Computed values

We ran GAM on a neutral tin vacancy (V_Sn) in Ag2CuSnSe4 [I-4] (32 atoms per supercell) and found that its density of states within about 0.4 eV of the Fermi energy is 0.697 states/eV per atom.
When a free-standing 2D crystal of Sb2SeTe2 [C2/m] (2L) is calculated with r2SCAN+D3(BJ), the energy of cleavage is 0.32 J m-2.
We ran r²SCAN on Sc3UCo6Ge2 [P3m1] and found that its density of states within about 0.4 eV of the Fermi energy is 0.971 states/eV per atom and its mixing energy relative to U2Co3Ge and Sc2Co3Ge in the P63/mmc structure is 34.64 meV atom⁻¹.
We ran HSE06 on the (100) surface of In3GaAl2N6 [C2] (thickness t = 14.9 Å) and found that its mean nearest-neighbor separation is 1.937 Å, its geometric slab thickness excluding atomic radii is 13.44 Å and its separation of the closest pair of atoms is 1.792 Å.
When the (001) surface of SrPdP [P213] (thickness t = 9.5 Å) is calculated with r²SCAN, the E_surf is 1.00 J m-2.
When the (001) surface of Pd4Au3 [Immm] (thickness t = 9.9 Å) is calculated with EAM (force field), the E_surf is 1.56 J m-2.
We ran r2SCAN+D3(BJ) on neutral antisite sulfur on the tin sublattice (S_Sn) in PdSnS4 [C2/m] (36 atoms per supercell) and found that its average outward breathing displacement of the defect's nearest neighbours is -0.109 Å and its maximum change in position of a host atom is 0.117 Å.
When a thin (110)-oriented layer of Cs2Ga2As2O (~8 Å thick, indexed on the ordered crystal's axes, outermost Cs replaced by Rb) is calculated with r²SCAN, the ionization potential (IP) is 3.32 eV.
We ran HSE06 on a thin (001)-oriented layer of CaPdIn2 (approximately 8 Å thick, with Al on the outermost In sites) and found that its WF is 3.97 eV.
We ran PBEsol on a cobalt dopant on a nickel site (Co_Ni) (12-fold site) in TiNi12 [I4/mmm] (1 in every 24 substituted) and found that its density of states within about 0.4 eV of the Fermi energy is 1.544 states/eV per atom, its degree of spin polarisation around EF is -41.39 %, its net spin magnetic moment per cell is 10.54 μB and its highest spin moment of any atom is 1.645 μB.
When InBi [Cmce] is calculated with PBEsol, the density of states within about 0.4 eV of the Fermi energy is 0.577 states/eV per atom.
We ran PBEsol on the (11-20) surface of Ti3TaIn2C2 [P3m1] (thickness t = 7.8 Å) and found that its WF is 3.61 eV.
We ran r²SCAN on neutral antisite tin on the titanium sublattice (Sn_Ti) in ordered Zr1.5Ti0.5CSn [P3m1] (32 atoms per supercell) and found that its density of states within about 0.4 eV of the Fermi energy is 0.399 states/eV per atom.
We ran r²SCAN on CaPdP [Pmc21] and found that its modulus of rigidity (Hill average) is 44.97 GPa, its E_VRH is 115.4 GPa, its polycrystalline Poisson's ratio ν (Hill average) is 0.283, its polycrystalline longitudinal sound velocity is 5.476 km s⁻¹, its S-wave velocity of the polycrystalline material is 3.011 km s⁻¹ and its Debye temperature (elastic) is 369.3 K.
When the (100) surface of BaMg2Sn2 [P4/nmm] (thickness t = 7.3 Å) is calculated with HSE06, the density of states within about 0.2 eV of the Fermi energy is 0.286 states/eV per atom.
When a thin (11-20)-oriented layer of Y4C2Te (ca. 7 Å thick, in the ordered crystal's own setting) is calculated with r²SCAN, the WF is 2.86 eV.